{"compound": "Al2Ba2GeSi", "space_group": "P-6m2, hexagonal", "method": "r2SCAN+rVV10", "E_form [eV per atom]": -0.54}
{"compound": "Ca4NaS12Ta3", "space_group": "I-42d, tetragonal", "method": "DFT-r2SCAN", "E_form [eV per atom]": -1.60}
{"compound": "ThSe", "space_group": "Fm-3m", "method": "DFT-r2SCAN", "E_form [eV per atom]": -1.72}
{"compound": "Rh7Ti9", "space_group": "Cm, monoclinic", "method": "DFT-r2SCAN", "maximum local moment m_max [μ_B]": 1.05, "volume magnetization μ0M [T]": 0.00, "magnitude of the spin polarization at the Fermi level [%]": 0.0, "energy by which FM order is favored over the best competing order [meV per magnetic atom]": -103.5}
{"compound": "MoNScTi", "space_group": "R3m, rhombohedral", "method": "DFT-r2SCAN", "cell volume per atom [Å^3/atom]": 14.1}
{"compound": "CaCdN", "space_group": "P4/nmm, tetragonal", "method": "DFT-r2SCAN", "E_form [eV per atom]": -0.53}
{"compound": "F6Hg3Sb", "space_group": "P-31m, trigonal", "method": "r2SCAN+rVV10", "ρ_calc [g/cm3]": 8.48, "cohesive energy Ec [eV per atom]": 2.88, "density of states at the Fermi level [per eV per atom]": 0.082}
{"compound": "As2AuTl", "space_group": "C2/m, monoclinic", "method": "DFT-PBEsol", "ρ_calc [g/cm3]": 9.92, "density of states at the Fermi level [per eV per atom]": 0.25}
{"compound": "cubic rhenium trioxide", "space_group": "Pm-3m, cubic", "method": "linear response in PBEsol", "electron-phonon coupling parameter λel-ph": 0.20}
{"compound": "Os4ThU", "space_group": "F-43m, cubic", "method": "time-dependent r2SCAN", "main peak position of the TDDFT energy-loss function [eV]": 31.5}
{"compound": "RbAuBr3", "space_group": "C2/m", "method": "r2SCAN+rVV10", "ρ_calc [g/cm3]": 5.35, "energy above the convex hull of competing phases [meV per atom]": -6, "cohesive energy Ec [eV per atom]": 2.78}
{"compound": "Br6Li2Mn", "space_group": "P-31m, trigonal", "method": "r2SCAN+U", "cell volume per atom [Å^3/atom]": 24.5}